First-principles data

When the reaction GeH4 → GeH3* + H* (opening one of the surface's Si-O bonds) on dried a-SiO2 substrate with strained Si exposed at the surface and free OH at 1.4 groups/nm² (surface cell area 1.45 nm²) is calculated with ωB97M-V//r²SCAN+rVV10 (remark: not checked against measurements; one patch of a glass that a learned potential made; the slab has a lower form), the E(adsorbed products) − E(separated reactants) is -1.16 eV.
When the reaction Rh(Me-amd)(CO)* → Rh(Me-amd)* + CO* on Rh(111) (Me-amd: N,N'-dimethylacetamidinate) is calculated with rev-vdW-DF2 (remark: this method puts whole depositions too far uphill), the surface reaction energy ΔE, each adsorbate in its own cell is 0.60 eV.
We ran RPBE//rev-vdW-DF2 on the elementary step N2H4* + * → NH2NH* + H* on Cu(111) (remark: not checked against measurements) and found that its surface reaction energy ΔE, each adsorbate in its own cell is 0.42 eV.
We ran rev-vdW-DF2 on the elementary step CH2NH2* + * → CHNH2* + H* on Mo(110) (remark: not checked against measurements) and found that its surface reaction energy ΔE, each adsorbate in its own cell is -0.35 eV.
When the reaction [C5H14NSi]* + Hf(NMe2)4 → NMe2* + [C5H14NSi]Hf(NMe2)3* (Hf(NMe2)4 = tetrakis(dimethylamido)hafnium) at a full inhibitor layer of (dimethylamino)trimethylsilane (bound by SiMe3(NMe2) → SiC5H14N* + ½ H2; 1.9 per nm²) on clean Ru(0001) surface (surface cell area 1.57 nm²) is calculated with rev-vdW-DF2//r²SCAN+rVV10 (remark: not checked against measurements), the E(adsorbed products) − E(separated reactants) is 0.40 eV.
We ran optB88-vdW//r²SCAN+rVV10 on the reaction [C5H7O2]* + Mo(PhEt)2 → [C5H7O2]Mo(PhEt)* + PhEt (Mo(PhEt)2 = bis(ethylbenzene)molybdenum) at a full inhibitor layer of acetylacetone (enol) (bound by Hacac + NH2* → C5H7O2* + NH3; 3.4 per nm²) on amorphous Si3N4 film surface with NH2 and NH site densities of 4.3 and 4.3 nm⁻², respectively (surface cell area 1.16 nm²) (remark: not checked against measurements; its edge-sharing tetrahedra may be unusually reactive; its electronic state is in doubt; one patch of a glass that a learned potential made; the slab has a lower form) and found that its reaction energy including product desorption, relative to the separated reactants is 1.06 eV.
When the reaction O-H* + MoF6 → O-MoF5* + HF on Ru(0001) surface covered by disordered RuO2 with 3.8 OH/nm² (Ru native-oxide model) (surface cell area 1.57 nm²) is calculated with RPBE//r²SCAN+rVV10 (remark: not checked against measurements; a structure isn't fully relaxed; its electronic state is in doubt; one patch of a glass that a learned potential made; the reference surface relaxed to a lower form), the E(adsorbed products) − E(separated reactants) is 0.30 eV and the reaction energy including product desorption, relative to the separated reactants is 0.59 eV.
When the reaction Ru(tmm)(CO)3 → Ru(tmm)(CO)2* + CO (Ru(tmm)(CO)3 = tricarbonyl(trimethylenemethane)ruthenium) at a full inhibitor layer of trimethoxy(propyl)silane (bound by Si(nPr)(OMe)3 + H* → SiC5H13O2* + CH4O; 1.6 per nm²), less one molecule per cell, on a-Ta2O5 with a surface OH coverage of 4.7 per nm² (surface cell area 1.27 nm²) is calculated with r²SCAN+rVV10 (remark: not checked against measurements; one patch of a glass that a learned potential made; the slab has a lower form), the E(adsorbed products) − E(separated reactants) is 0.59 eV and the reaction energy including product desorption, relative to the separated reactants is 0.81 eV.
When the reaction Si-N + NH3 → Si-NH2 + H-N of one molecule with one Si-N bond in Si52N56H16 supercell representing Si-rich amorphous SiN:H with 13 at% H (one representative bond, length 1.71 Å, reacting Si center with 1 H and 3 N neighbors, departing N with 3 Si at 115° and 118° relative to the bond) is calculated with r²SCAN+rVV10 (remark: this method missed its lab check on reaction energies; the glass is a bond-switching model; other bonds change too; the attacked bond doesn't fully break; includes a lasting rearrangement of the glass), the energy of reaction from the separated gas molecule and glass, negative when energetically favored is 1.55 eV.
When the reaction O-H* + ZrCl4 → O-ZrCl3* + HCl (first ligand exchange) on hydroxylated wurtzite ZnO(10-10), with 3.0 terminal OH, 3.0 bridging OH and 3.0 H2O per nm² (1.34 nm² supercell) is calculated with ωB97M-V//r²SCAN+rVV10 (remark: not checked against measurements), the ΔE_rxn from the separated reactants to the separated products, at the most favourable site found is -1.39 eV.
We ran rev-vdW-DF2//r²SCAN+rVV10 on the reaction [C6H6N]* + Ru(C6H6)(chd) → [C6H6N]Ru(C6H6)* + chd (Ru(C6H6)(chd) = (benzene)(1,3-cyclohexadiene)ruthenium) at a full inhibitor layer of aniline (bound by aniline → C6H6N* + ½ H2; 4.5 per nm²), less one molecule per cell, on bare TiN(100) surface (surface cell area 1.78 nm²) (remark: not checked against measurements; a spectator ligand has slipped on or left its metal; the separated products may be too high) and found that its reaction energy including product desorption, relative to the separated reactants is 1.22 eV.
We ran RPBE//rev-vdW-DF2 on *AlH2(CH2CHCH2) → *AlH(CH2CHCH2) + *H on the Al/Ir-terminated IrAl(110) facet (remark: this method puts whole depositions too far uphill; a bond is so stretched that an adsorbate may be little more than its pieces) and found that its surface reaction energy ΔE, each adsorbate in its own cell is 0.16 eV.
We ran optB88-vdW//rev-vdW-DF2 on NH3(a) + O(a) → NH2(a) + OH(a) on C54 TiSi2(111) (Si-terminated) (remark: not checked against measurements) and found that its surface reaction energy ΔE, each adsorbate in its own cell is 0.25 eV.
We ran r²SCAN+rVV10 on the reaction O-H* + Ru(tmm)(CO)3 → O-Ru(CO)3(tmm·H)* (Ru(tmm)(CO)3 = tricarbonyl(trimethylenemethane)ruthenium) at a full inhibitor layer of butylphosphonic acid (bound by BuPO3H2 + OH* → PC4H10O3* + H2O; 3.3 per nm²), less one molecule per cell, on a-HfO2 with a surface OH coverage of 6.7 per nm² (surface cell area 1.19 nm²) (remark: not checked against measurements; a product has no bond to the surface, and might desorb; one patch of a glass that a learned potential made) and found that its E(adsorbed products) − E(separated reactants) is -0.48 eV.
When the reaction AlH(CH3)Br* → Al(CH3)Br* + H* on Al/Sc-terminated Al3Sc(111) is calculated with r²SCAN+rVV10//rev-vdW-DF2 (remark: this method puts whole depositions too far uphill), the surface reaction energy ΔE, each adsorbate in its own cell is -0.41 eV.
When the reaction Si-O + H2 → Si-H + H-O of one molecule with one Si-O bond in a-SiOC (9 at.% C, H-free, Si42C10O64 supercell) (one typical bond, r = 1.63 Å, θ(Si–O–Si) = 134°, nearest neighbors of attacked Si: 4 O, of leaving O: 2 Si) is calculated with rev-vdW-DF2 on r²SCAN+rVV10 geometries (remark: the same calculation in r2SCAN+rVV10 missed its lab check on reaction energies; the glass is a bond-switching model), the energy of reaction from the separated gas molecule and glass, negative when energetically favored is 1.59 eV.